Calculated properties

compound; symmetry; system; theory; result
Fe9Ge; C2/m; (010) facet, 4.0 Å thick film; GGA-PBEsol; "near-Fermi-level density of states (DOS, window half-width ≈ 0.2 eV) 1.136 states/eV per atom; spin polarisation in the vicinity of the Fermi level -48.15 %; largest on-site spin moment 2.639 Bohr magnetons"
AlMn2Si; -; (100) film, roughly 8 angstroms thick, using the ordered phase's crystallographic axes, outermost aluminum atoms replaced by zinc; GGA-PBEsol; "near-Fermi-level density of states (DOS, window half-width ≈ 0.2 eV) 0.661 states/eV per atom; spin polarisation in the vicinity of the Fermi level -4.11 %; largest on-site spin moment 2.653 Bohr magnetons"
Bi3Mg8Pt2; Cmmm; (100) facet, 13.4 Å thick film; r²SCAN; near-Fermi-level density of states (DOS, window half-width ≈ 0.2 eV) 0.293 states/eV per atom
CNb2Se2; R-3m; sheet, number of layers: 3; HSE06+D3(BJ); near-Fermi-level density of states (DOS, window half-width ≈ 0.2 eV) 0.193 states/eV per atom
La4RhIn; C2/c; (001) surface, 8.4 Å film; r²SCAN; near-Fermi-level density of states (DOS, window half-width ≈ 0.2 eV) 1.202 states/eV per atom
C3N2Ti6; C2/m; (110) facet, 8.7 Å thick film; GGA-PBEsol; near-Fermi-level density of states (DOS, window half-width ≈ 0.2 eV) 0.537 states/eV per atom
HfNbSnTi; P4mm; (110) facet, 4.9 Å thick film; r²SCAN; near-Fermi-level density of states (DOS, window half-width ≈ 0.2 eV) 1.195 states/eV per atom
CoMo4Ta5; -; (110) film, slab thickness of about 9 Å; BEEF-vdW; near-Fermi-level density of states (DOS, window half-width ≈ 0.2 eV) 0.843 states/eV per atom
Ti3Ir2Zn3; P-62m; -; HSE; near-Fermi-level density of states (DOS, window half-width ≈ 0.2 eV) 0.442 states/eV per atom
LaRuPdSi2; I-4m2; (100) surface, 12.3 Å film; MGGAC; near-Fermi-level density of states (DOS, window half-width ≈ 0.2 eV) 0.421 states/eV per atom
Cu2Se4Si; I-42m; (101) facet, 14.2 Å thick film; r2SCAN+SOC; near-Fermi-level density of states (DOS, window half-width ≈ 0.2 eV) 0.722 states/eV per atom
CoFePd2; I4/mmm; -; GGA-PBEsol; "near-Fermi-level density of states (DOS, window half-width ≈ 0.2 eV) 0.739 states/eV per atom; mean carrier speed at the Fermi energy 3.397 10⁵ m/s; spin polarisation in the vicinity of the Fermi level -61.07 %; Voigt–Reuss–Hill shear modulus 97.44 GPa; Young's modulus E in the Hill approximation 252.4 GPa; C11 282.1 GPa"